Formula	Space group	Functional	Result
BaSe$_4$Sn$_2$Sr	P2/m	r²SCAN+rVV10	effective mass of electrons along the crystallographic a axis 0.21 m_e; conduction-band effective mass along b 0.21 m_e; conduction-band effective mass normal to the (001) plane 0.75 m_e
AgTaTeO6	P-31c	r2SCAN	Bader volume averaged over Ag sites 19.2 Å³; Bader volume averaged over Ta sites 9.3 Å³; Bader volume averaged over Te sites 8.7 Å³; Bader volume averaged over O sites 14.4 Å³
La2ScPt3Al4	P-4m2	r2SCAN	electron occupation of the 5d subshell per platinum atom 9.0; centre of gravity of the occupied Pt 5d states with respect to the Fermi energy -3.67 eV; electron occupation of the 3p subshell per aluminum atom 2.2; centre of gravity of the occupied Al 3p states with respect to the Fermi energy -2.74 eV
Cl$_6$Cs$_3$Cu$_2$Na	P$\bar{3}$m1	r²SCAN+rVV10	electron occupation of the 5p subshell per cesium atom 6.0; mean energy of the filled cesium 5p states measured from the valence band edge -8.60 eV; electron occupation of the 3d subshell per copper atom 9.8; mean energy of the filled copper 3d states measured from the valence band edge -0.85 eV; electron occupation of the 3p subshell per chlorine atom 5.7; mean energy of the filled chlorine 3p states measured from the valence band edge -3.54 eV
Ir$_4$Nb$_3$V	P2/m	r2SCAN	electron occupation of the 4d subshell per niobium atom 4.2; centre of gravity of the occupied Nb 4d states with respect to the Fermi energy -2.85 eV; electron occupation of the 3d subshell per vanadium atom 3.8; centre of gravity of the occupied V 3d states with respect to the Fermi energy -2.05 eV; electron occupation of the 5d subshell per iridium atom 7.9; centre of gravity of the occupied Ir 5d states with respect to the Fermi energy -3.31 eV
Br$_2$Pb$_2$Te	P$\bar{3}$m1	r²SCAN+rVV10 shifted to the HSE06 gap	long-wavelength refractive index 2.89; high-frequency dielectric constant ε$_∞$ 8.35; refractive index at 589 nm 3.34; long-wavelength birefringence 0.135; birefringence at 589 nm 0.229; energy at which direct absorption first reaches 1 per micrometre 2.59 eV
Cs$_4$Se$_{13}$Tc$_6$	C2/c	r²SCAN+rVV10	electron occupation of the 5p subshell per cesium atom 6.0; mean energy of the filled cesium 5p states measured from the valence band edge -8.82 eV; electron occupation of the 4d subshell per technetium atom 5.8; mean energy of the filled technetium 4d states measured from the valence band edge -3.23 eV; electron occupation of the 4p subshell per selenium atom 4.5; mean energy of the filled selenium 4p states measured from the valence band edge -2.97 eV
C22H14Br2F4N6O2Zn	C2	r²SCAN+rVV10	electron occupation of the 2p subshell per fluorine atom 5.3; mean energy of the filled fluorine 2p states measured from the valence band edge -5.91 eV